First-principles data

r2SCAN-D4/SMD//B3LYP-D4 gives Si-H bond scission in SiH<sub>3</sub>-H by OH⁻ with N(CH<sub>3</sub>)<sub>4</sub>⁺ in water (3 further explicit waters, etchant at 1 mol/L, its parts already together, associative path) (remark: this method missed its lab check; in ωB97M-V/SMD it lies below a neighboring minimum, so is no barrier from that side) a free energy of the third activated complex (H transfer) relative to the sum of the individual reactant free energies at 25 °C of 20.6 kJ/mol.
r2SCAN with HSE06 band edges gives the Mo<sub>i</sub> defect in tetragonal ordered In<sub>0.5</sub>Al<sub>0.5</sub>P (No. 115) (in the growth that favours it most, with chemical potentials relative to the elements of -0.66 eV for Mo) (remark: a lower state may be missing; not checked against measurements) a formation energy at the VBM for charge state +2 of 2.37 eV, a formation energy at the VBM for charge state +1 of 3.03 eV, a formation energy at the VBM for charge state 0 of 4.19 eV, a formation energy at the VBM for charge state -2 of 9.37 eV and a formation energy ΔE<sub>f</sub> with the Fermi level at the center of the bandgap of 4.17 eV.
r2SCAN+rVV10 gives pyridine adsorbed on fluorinated bixbyite Y2O3(111), with 9.3 F per nm² (coverage 0.52 per nm², intact) (remark: one of several forms of this termination) an energy cost of deforming the surface to its adsorbed geometry of 0.14 eV, a molecular deformation energy on adsorption of 0.02 eV, an adsorbate-surface interaction energy relative to the deformed fragments of -1.28 eV and a non-local van der Waals contribution to the adsorption energy of -0.24 eV.
rev-vdW-DF2 predicts that the band of the bend of OH bonded to Hf (mixed with the torsion of OH bonded to Si; one mode per cell) at the reacting site before the step O-HfCl2(OH)* + H2O → O-HfCl(OH)2* + HCl (earlier: HfCl4 binds at O-H and loses Cl as HCl, then H2O replaces the grafted group's Cl with OH, releasing HCl) on low-cristobalite SiO<sub>2</sub>(101) (single-silanol coverage: 4.9 nm⁻²) (1.6 nm² cell) (remark: such values missed their lab check in r2SCAN+rVV10) has a harmonic vibrational frequency of 615 1/cm.
PBEsol on HSE06 geometries predicts that the Ru<sub>i</sub> defect in 4H-SiC (4H polytype, charge -1, spin 1/2, about C1 symmetry) has a total net spin on carbon atoms of 0.50 electrons, a total net spin on ruthenium atoms of 0.27 electrons and a total net spin on silicon atoms of 0.23 electrons.
r2SCAN+rVV10 gives the reaction SiH3(NiPr2) → SiH3* + NiPr2* (dissociative adsorption) on clean Si(100) with a buckled-dimer p(2×2) reconstruction (1.18 nm² cell) (remark: its k-points omit Γ, so the gap may be too wide) a computed thin-slab band gap including surface states before the reaction of 0.44 eV and a computed thin-slab band gap including surface states at the transition state of 0.40 eV.
rev-vdW-DF2 predicts that interstitial nitrogen just below the ruthenium (10-11) surface (the most weakly bound atom of an adsorbed layer of 4.5 N atoms/nm² (3 per cell), with the others left on the surface, most stable site 2.15 to 4.3 Å deep) has a maximum displacement of a substrate atom due to all N atoms in the supercell of 0.19 Å and a N-induced host strain energy (supercell total for all N atoms) of 1.04 eV.
ωB97M-V//ωB97X-D3(BJ) gives the gas-phase reaction Si(OCH3)3(CH2CH2CH3) + cyclo[NHSiH2NHSiH2] → Si(OCH3)2(CH2CH2CH3)(NHSiH2NHSiH2OCH3) (second reactant: a molecular model of a silazane ring of two Si; surface modeled: silicon nitride) (remark: not checked against measurements; a structure keeps a stray imaginary mode; a lower saddle may exist) an enthalpy change at 298 K from the separated reactants to the singlet activated complex of step 2 of 2 of 10.4 kJ/mol.